Computed values

Q: What does DFT (LDA) give for strontium tungstate (space group P2/c)?
A: The volume is 13.3 Å³ per atom.

Task: estimate the HSE06+D3(BJ) result for YZnNS (space group R-3m).
Answer: bulk modulus 61 GPa

Q: What does HSEsol give for CdZn7Se2Te6 (space group Pmm2) (-1.6% biaxial strain in the (010) plane)?
A: The calculated smallest direct gap is 1.753 eV.

Q: What does evGW0@PBEsol give for NaBrF2 (space group P63/mmc) (at 4 GPa)?
A: The calculated band gap is 5.13 eV.

Q: What does hybrid DFT (HSE06) give for Hf2ZrAl6 (space group P6/mmm)?
A: The calculated band gap is 0.00 eV.

Q: What does MACE-MPA-0 (machine-learned potential) give for AlRuAs (space group P4/nmm) (remark: without LO-TO splitting)?
A: The top optical phonon is 309 cm⁻¹.

Q: What does optB88-vdW give for PtPdSe<sub>4</sub> (space group P2<sub>1</sub>/c)?
A: The volume is 23.2 Å³ per atom.

Task: estimate the PET-OMat-S (machine-learned potential) result for YCu<sub>3</sub>B<sub>2</sub> (space group P6/mmm).
Answer: lowest optical phonon at the zone centre (negative if imaginary) 100.5 cm⁻¹